Calculated properties

We ran DLPNO-CCSD(T)/CBS//B3LYP-D4 plus ωB97M-V/SMD solvation on OH⁻ attack on the Ge-O bond of GeH$_3$-OH in water (3 further explicit waters, etchant at 1 mol/L, associative path) (remark: this method missed its lab check; the change with temperature is unreliable) and found that its log10 k (Eyring, per bond, k in s⁻¹, 80 °C, 1 M etchant) is 4.5. We ran rev-vdW-DF2 on the surface step HfI$_2$* + H* → HfI* + HI* on the Hf/N-terminated (100) face of HfN (remark: freeing the products takes more than this barrier; a reactant or product has no intact minimum) and found that its Hf-I separation at the saddle point for the dissociating bond is 4.79 Å, its length of the forming I-H bond in the transition state is 1.76 Å, its abs(ν$_{imag}$) at the TS, rigid slab is 55 cm^-1, its net adsorbate charge at the transition state from Bader analysis is -0.31 e and its change in forward activation energy on including zero-point energy is -0.05 eV.